DFT results

## a-InGaZnO₄, O atom (bonded to 1 In, 1 Ga and 2 Zn; 3.46 Å from the defect) at interstitial H (charge -1; as H on metal; nearest metals Zn at 1.8 Å, Ga at 1.8 Å, In at 2.1 Å, In at 2.7 Å and Zn at 3.1 Å)
r2SCAN meta-GGA results
remark: not checked against measurements; a learned potential made the glass; usually not the lowest form at this charge; without the cell's charged background, about 0.2 eV higher per unit of positive charge; with the core hole its sign may differ
initial-state contribution to the O 1s binding energy shift from the average over O atoms in the defect-free film: 0.61 eV
defect-induced initial-state shift in the O 1s binding energy of the same atom: 0.07 eV

## amorphous In-Ga-Zn-O (In:Ga:Zn = 2:1:1), O atom (bonded to 4 In; 2.95 Å from the defect) at an O vacancy (charge +2; the missing O was bonded to 3 In and 1 Zn; nearest metals In at 2.2 Å, In at 2.6 Å, Zn at 2.7 Å, In at 2.7 Å and In at 3.3 Å)
r2SCAN meta-GGA results
remark: not checked against measurements; a learned potential made the glass; includes a lasting rearrangement of the glass; without the cell's charged background, about 0.2 eV higher per unit of positive charge; with the core hole its sign may differ
initial-state contribution to the O 1s binding energy shift from the average over O atoms in the defect-free film: 0.77 eV
defect-induced initial-state shift in the O 1s binding energy of the same atom: 0.02 eV

## amorphous In-Ga-Zn-O (In:Ga:Zn = 5:1:6), O atom (bonded to 4 Zn; 2.91 Å from the defect) at interstitial H (charge -1; as H on metal; nearest metals Zn at 1.6 Å, In at 2.0 Å, Zn at 3.0 Å, Ga at 3.1 Å and Zn at 3.2 Å)
r2SCAN meta-GGA results
remark: not checked against measurements; a learned potential made the glass; usually not the lowest form at this charge; without the cell's charged background, about 0.2 eV higher per unit of positive charge; with the core hole its sign may differ
initial-state contribution to the O 1s binding energy shift from the average over O atoms in the defect-free film: -0.22 eV
defect-induced initial-state shift in the O 1s binding energy of the same atom: -0.06 eV

## amorphous In-Ga-Zn-O (In:Ga:Zn = 1:1:2), O atom (bonded to 1 Ga and 3 Zn; 2.56 Å from the defect) at interstitial H (charge -1; as a hydroxyl; nearest metals Ga at 2.3 Å, Zn at 2.4 Å, Zn at 2.5 Å, Zn at 2.5 Å and In at 3.1 Å)
r2SCAN meta-GGA results
remark: not checked against measurements; a learned potential made the glass; it may ionize in a larger cell; metals trap two of the electrons, and in HSE06 such forms are almost never as stable as charge +1; without the cell's charged background, about 0.2 eV higher per unit of positive charge; with the core hole its sign may differ
initial-state contribution to the O 1s binding energy shift from the average over O atoms in the defect-free film: 0.20 eV
defect-induced initial-state shift in the O 1s binding energy of the same atom: 0.28 eV

## a-In₂O₃, O atom (neighbours In at 2.01 Å (which has 5 O), In at 2.06 Å (5 O), In at 2.12 Å (6 O); 2.94 Å from the defect) at an O vacancy (charge +2; the missing O was bonded to 4 In; nearest metals In at 2.5 Å, In at 2.6 Å, In at 2.6 Å, In at 2.8 Å and In at 3.3 Å)
r2SCAN meta-GGA results
remark: not checked against measurements; a learned potential made the glass; without the cell's charged background, about 0.2 eV higher per unit of positive charge; with the core hole its sign may differ
initial-state contribution to the O 1s binding energy shift from the average over O atoms in the defect-free film: -0.04 eV
defect-induced initial-state shift in the O 1s binding energy of the same atom: 0.45 eV

## amorphous In-Ga-Zn-O (In:Ga:Zn = 1:2:1), O atom (bonded to 1 In, 1 Ga and 1 Zn; 1.69 Å from the defect) at interstitial H (charge -1; as a hydroxyl; nearest metals Zn at 2.3 Å, Zn at 2.4 Å, Ga at 2.5 Å, In at 2.7 Å and In at 3.0 Å)
r2SCAN meta-GGA results
remark: not checked against measurements; a learned potential made the glass; metals trap two of the electrons, and in HSE06 such forms are almost never as stable as charge +1; without the cell's charged background, about 0.2 eV higher per unit of positive charge; with the core hole its sign may differ
initial-state contribution to the O 1s binding energy shift from the average over O atoms in the defect-free film: -0.19 eV
defect-induced initial-state shift in the O 1s binding energy of the same atom: 0.19 eV

## amorphous In-Ga-Zn oxide (In:Ga:Zn = 2:3:1), O atom (bonded to 2 In and 1 Ga; 3.78 Å from the defect) at interstitial H (charge -1; as a hydroxyl; nearest metals Ga at 2.5 Å, Ga at 2.7 Å, In at 2.8 Å, In at 3.0 Å and Ga at 3.2 Å)
r2SCAN meta-GGA results
remark: not checked against measurements; a learned potential made the glass; it may ionize in a larger cell; metals trap two of the electrons, and in HSE06 such forms are almost never as stable as charge +1; without the cell's charged background, about 0.2 eV higher per unit of positive charge; with the core hole its sign may differ
initial-state contribution to the O 1s binding energy shift from the average over O atoms in the defect-free film: -0.07 eV
defect-induced initial-state shift in the O 1s binding energy of the same atom: -0.10 eV

## amorphous In-Ga-Zn-O (In:Ga:Zn = 1:1:4), O atom (bonded to 4 Zn; 2.90 Å from the defect) at an O vacancy holding one H (charge -1; as H on metal; the missing O was bonded to 4 Zn; nearest metals Zn at 1.9 Å, Zn at 2.1 Å, Zn at 2.1 Å, Zn at 2.8 Å and Zn at 3.0 Å)
r2SCAN meta-GGA results
remark: not checked against measurements; a learned potential made the glass; it may ionize in a larger cell; metals trap two of the electrons, and in HSE06 such forms are almost never as stable as charge +1; without the cell's charged background, about 0.2 eV higher per unit of positive charge; with the core hole its sign may differ
initial-state contribution to the O 1s binding energy shift from the average over O atoms in the defect-free film: 0.20 eV
defect-induced initial-state shift in the O 1s binding energy of the same atom: 0.12 eV

## amorphous In-Ga-Zn-O (In:Ga:Zn = 1:3:2), O atom (bonded to 1 Ga and 3 Zn; to 1 Ga and 2 Zn without the defect; 3.19 Å from the defect) at interstitial H (charge -1; as H on metal; nearest metals Ga at 1.6 Å, Ga at 2.4 Å, Zn at 2.4 Å, Ga at 2.8 Å and Zn at 2.9 Å)
r2SCAN meta-GGA results
remark: not checked against measurements; a learned potential made the glass; usually not the lowest form at this charge; includes a lasting rearrangement of the glass; without the cell's charged background, about 0.2 eV higher per unit of positive charge; with the core hole its sign may differ
initial-state contribution to the O 1s binding energy shift from the average over O atoms in the defect-free film: -0.46 eV
defect-induced initial-state shift in the O 1s binding energy of the same atom: -0.18 eV

## amorphous In-Ga-Zn-O (In:Ga:Zn = 1:3:6), O atom (neighbours Zn at 1.85 Å (which has 3 O), Zn at 1.97 Å (5 O), In at 2.08 Å (4 O); 2.81 Å from the defect) at an O vacancy holding one H (charge +1; as H on metal; the missing O was bonded to 1 In, 1 Ga and 2 Zn; nearest metals Ga at 1.9 Å, Zn at 2.0 Å, Zn at 2.4 Å, In at 2.8 Å and Zn at 3.6 Å)
r2SCAN meta-GGA results
remark: not checked against measurements; a learned potential made the glass; without the cell's charged background, about 0.2 eV higher per unit of positive charge; with the core hole its sign may differ
initial-state contribution to the O 1s binding energy shift from the average over O atoms in the defect-free film: -0.22 eV
defect-induced initial-state shift in the O 1s binding energy of the same atom: 0.46 eV

## amorphous In-Ga-Zn-O (In:Ga:Zn = 3:1:2), O atom (bonded to 3 In and 1 Zn; 3.88 Å from the defect) at interstitial H (charge -1; as a hydroxyl; nearest metals Zn at 2.3 Å, In at 2.4 Å, In at 2.7 Å, In at 2.8 Å and In at 3.0 Å)
r2SCAN meta-GGA results
remark: not checked against measurements; a learned potential made the glass; metals trap two of the electrons, and in HSE06 such forms are almost never as stable as charge +1; includes a lasting rearrangement of the glass; without the cell's charged background, about 0.2 eV higher per unit of positive charge; with the core hole its sign may differ
initial-state contribution to the O 1s binding energy shift from the average over O atoms in the defect-free film: 0.64 eV
defect-induced initial-state shift in the O 1s binding energy of the same atom: 0.38 eV